First-principles data

At the MACE-MPA-0 (machine-learned potential) level, Cd2Zn2SnGeO8 in Pmm2 shows a shear modulus (VRH average) of 47.54 GPa, a VRH Young's modulus of 127.3 GPa, a max. Γ phonon freq. (computed cell) of 669.3 cm⁻¹, a formation energy referenced to the Pmma phases of CdZnSnO4 and CdZnGeO4 of 7.734 meV/atom, a Poisson's ratio (Voigt–Reuss–Hill average) of 0.339 and a polycrystalline longitudinal elastic wave velocity vl of 5.587 km/s.
At the DFT (PBE) level, Mg2Zr3O8 in P63mc shows a shear modulus (VRH average) of 54.51 GPa, a VRH Young's modulus of 142.1 GPa, an elastic tensor component C11 of 292.1 GPa and an elastic tensor component C12 of 106.2 GPa.
At the PET-MAD-S 1.6 (machine-learned potential) level, Tl2SrPbI6 in C2/m shows a shear modulus (VRH average) of 6.56 GPa, a VRH Young's modulus of 17.28 GPa, a max. Γ phonon freq. (computed cell) of 131.0 cm⁻¹, a formation energy referenced to the Cmcm phases of TlPbI3 and TlSrI3 of -1.175 meV/atom, a Poisson's ratio (Voigt–Reuss–Hill average) of 0.318 and a polycrystalline longitudinal elastic wave velocity vl of 2.084 km/s.
According to MACE-MPA-0 (machine-learned potential), TlAg in Pm-3m has a shear modulus (VRH average) of 2.18 GPa, a VRH Young's modulus of 6.41 GPa, a mixing energy relative to Tl and Ag in the Im-3m structure of 125.3 meV/atom and a Poisson's ratio (Voigt–Reuss–Hill average) of 0.471.